{"formula": "Ba2Rh3", "sg": "P-3m1", "xc": "r2SCAN+rVV10", "visible light transmittance of a 10 nm film [%]": 32}
{"formula": "SrSbAs", "sg": "Cmm2", "xc": "r2SCAN+rVV10", "visible light transmittance of a 10 nm film [%]": 39}
{"formula": "Hg2AsF6", "sg": "C2/m", "xc": "r2SCAN+rVV10", "visible light transmittance of a 10 nm film [%]": 85}
{"formula": "Li2PtP", "sg": "R3m", "xc": "r2SCAN", "visible light transmittance of a 10 nm film [%]": 49}
{"formula": "K2RhN2", "sg": "P-3m1", "xc": "r2SCAN", "visible light transmittance of a 10 nm film [%]": 47}
{"formula": "BaPd3Ga2", "sg": "P6/mmm", "xc": "r2SCAN", "visible light transmittance of a 10 nm film [%]": 35}
{"formula": "ZnAs", "sg": "Imm2", "xc": "r2SCAN", "visible light transmittance of a 10 nm film [%]": 46}
{"formula": "Ca2AgGaN", "sg": "P21/m", "xc": "r2SCAN", "visible light transmittance of a 10 nm film [%]": 41}
{"formula": "SrPtAs", "sg": "P-6m2", "xc": "r2SCAN", "visible light transmittance of a 10 nm film [%]": 50}
{"formula": "KLiSn", "sg": "I4/mmm", "xc": "r2SCAN", "visible light transmittance of a 10 nm film [%]": 66}
{"formula": "ZrSnS2", "sg": "R-3m", "xc": "r2SCAN", "visible light transmittance of a 10 nm film [%]": 50}